With DFT-PBEsol, we obtain for Co3 Fe2 Pd2 (space group C2/m, #12) a formation energy per atom of 0.1 eV per atom.